r²SCAN+rVV10 run on Cs4U3S10 (Cmcm) finished: nearest-neighbour U–S distance = 2.44 Å, nearest-neighbour Cs–S distance = 3.54 Å
r²SCAN+rVV10 run on Br5Cs6 (C2/m, No. 12) finished: nearest-neighbour Cs–Br distance = 3.61 Å
r²SCAN+rVV10 run on Cs9GaO4 (I4/mcm, No. 140) finished: nearest-neighbour Ga–O distance = 1.88 Å, nearest-neighbour Cs–O distance = 2.86 Å, Cs–Cs nearest-neighbor distance = 4.02 Å
r²SCAN+rVV10 run on CsUS2 (P63/mmc) finished: nearest-neighbour U–S distance = 2.83 Å, nearest-neighbour Cs–S distance = 3.47 Å
r²SCAN+U run on FeO12V4 (P1, No. 1) finished: nearest-neighbour V–O distance = 1.60 Å
r²SCAN run on Al2FeSi2 (C2/m, No. 12) finished: nearest-neighbour Fe–Si distance = 2.25 Å, nearest-neighbour Fe–Al distance = 2.41 Å
r²SCAN+U+rVV10 run on RbMnH2Cl8 (P-1) finished: nearest-neighbour H–Cl distance = 1.31 Å, nearest-neighbour Mn–Cl distance = 2.25 Å, nearest-neighbour Rb–Cl distance = 3.30 Å
r²SCAN run on GaNY3 (Cmcm, No. 63) finished: nearest-neighbour Y–N distance = 2.44 Å, nearest-neighbour Y–Ga distance = 3.01 Å